Computed values

At the SCAN+rVV10 level, HgZnSe2 (space group I-42d) shows a formation energy of -0.46 eV/atom.
At the GFN1-xTB (tight binding) level, SnPb3Se3Te (space group R3m) shows an elastic constant C44 of 108.4 GPa, a Poisson's ratio (Hill average) of 0.287, a longitudinal speed of sound in a polycrystal of 4.296 km/s, a transverse speed of sound in a polycrystal of 2.348 km/s and an elastic Debye temperature of 263.4 K.